DFT results

* SrLaAuSi3 (Fmmm): r2SCAN meta-GGA average interband ε₂ between 800 and 2500 nm 14
* Y3CuSn2 (Pnma): r2SCAN meta-GGA main component V_zz of the EFG tensor at Cu 1.79 ×10²¹ V/m², EFG asymmetry parameter η at the Cu site 0.04, Cu quadrupolar coupling constant C_Q (absolute value) 9.51 MHz, maximum copper nuclear quadrupole resonance (NQR) frequency 4.75 MHz
* C₉H₁₀N₂S₂ (P-1): r2SCAN+rVV10 m_e* 3.20 m_0
* HgRb₃F₆ (P2₁/c): r2SCAN meta-GGA average Bader charge of Rb 0.91 e, average Bader charge of Hg 1.59 e, average Bader charge of F -0.72 e
* UNa₅Se₅ (C2/m): r2SCAN+rVV10 electron effective mass along the b axis 1.8 m_0, electron m* at 18° relative to [101] 17 m_0
* IrCaF₆ (C2/m): r2SCAN shifted to the HSE06 gap n(589 nm) at 7° from the a axis 1.52, n (λ = 589 nm, E at 32° to b) 1.56, RI at 589 nm (45° from the c axis) 1.60
* GaZn₃Ba₂Ge₄ (P-4m2): r2SCAN meta-GGA unscreened plasma energy of the conduction electrons 4.36 eV, minimum unscreened plasma energy over polarizations 0.89 eV, lowest plasmon energy 12.40 eV, solar absorptance at zero transmittance 43 %, luminous transmittance of a 10 nm thick film 20 %, spectral width of the indefinite-permittivity range 0.77 eV
* ZrMnRu2 (P4/mmm): r2SCAN meta-GGA reflectivity (450 nm) 51 %, reflectivity (550 nm) 51 %, reflectivity (633 nm) 51 %, reflectivity (650 nm) 51 %
* Al₄AuPd₃La₂ (P-4m2): r2SCAN meta-GGA ΔH_f -0.86 eV atom⁻¹
* Sn₂(OH)₂Cl₆·5H₂O (C2/c): r2SCAN+rVV10 electron effective mass at 7° from the a axis 0.67 m_0, electron effective mass along the b axis 0.82 m_0, electron effective mass in a direction tilted 7 degrees from the perpendicular to the ab plane 0.98 m_0
* TcSr₂O₄ (I4/mmm): r2SCAN meta-GGA m_e* 1.40 m_0
* Ga₂TeSeS (Cc): r2SCAN+rVV10 main component V_zz of the EFG tensor at Te -25.6 ×10²¹ V/m², EFG asymmetry parameter η at the Te site 0.31, main component V_zz of the EFG tensor at Se -33.5 ×10²¹ V/m², EFG asymmetry parameter η at the Se site 0.43, main component V_zz of the EFG tensor at S -10.7 ×10²¹ V/m², EFG asymmetry parameter η at the S site 0.17
* sodium iridate (Na₂IrO₃) (C2/m), 193Ir Mössbauer parameters: r2SCAN meta-GGA δ(Ir) relative to metallic Ir -1.04 mm/s
* LuLi₃As₂ (P-3m1): r2SCAN meta-GGA effective mass of electrons in the (001) plane 0.31 m_0, electron effective mass along [001] 0.52 m_0
* ScSrNaCl₆ (P-31c): r2SCAN+rVV10 electron occupation of the 3d subshell per scandium atom 1.5, electron occupation of the 3p subshell per chlorine atom 5.6, band center ε_3p − E_VBM of occupied Cl states -1.38 eV
* CuRb₅As₂ (P6₃/mmc): r2SCAN+rVV10 average Bader charge of Rb 0.70 e, average Bader charge of Cu -0.28 e, average Bader charge of As -1.60 e
* SnIr₂LaP (P4/nmm): r2SCAN meta-GGA nearest-neighbour bond length d(Ir–P) 2.40 angstrom, nearest-neighbour bond length d(Ir–Sn) 2.63 angstrom, nearest-neighbour bond length d(La–P) 3.17 angstrom
* Tm₃PmNa₄Te₈ (R-3m): r2SCAN+rVV10 shifted to the HSE06 gap ordinary index n_o at 589 nm (E ⊥ c) 3.06, index of refraction along c at a wavelength of 589 nm 2.74
* Sn₂InMg₇ (I4/mmm), 119Sn Mössbauer parameters: r2SCAN meta-GGA Sn Mössbauer shift δ (w.r.t. CaSnO₃ or SnO₂) 1.81 mm/s, Sn Mössbauer ΔE_Q -0.43 mm/s, main component V_zz of the EFG tensor at Sn 5.19 ×10²¹ V/m², EFG asymmetry parameter η at the Sn site 0.00
* CuBaF₄ (Cmc2₁): r2SCAN meta-GGA Cu quadrupolar coupling constant C_Q (absolute value) 114 MHz, maximum copper nuclear quadrupole resonance (NQR) frequency 57.3 MHz
* Pt₃PdBa₂Ge₄ (P-4m2): r2SCAN meta-GGA elastic constant C11 158 GPa, elastic constant C12 55.8 GPa, elastic constant C13 74.0 GPa, elastic constant C33 113 GPa, elastic constant C44 41.3 GPa, elastic constant C66 17.2 GPa
* NiCoHf₂ (P4/mmm): r2SCAN meta-GGA average Bader charge of Hf 1.37 e, average Bader charge of Co -1.29 e, average Bader charge of Ni -1.45 e
* NbCo₂Sr₃O₉ (C2): r2SCAN+U electron m* at 4° relative to [10−1] 0.40 m_0, electron effective mass along the b axis 4.8 m_0, electron m* at 24° relative to [101] 7.0 m_0
* Pb₃Zn₃WO₁₄P₂ (P321): r2SCAN meta-GGA m_e* 2.50 m_0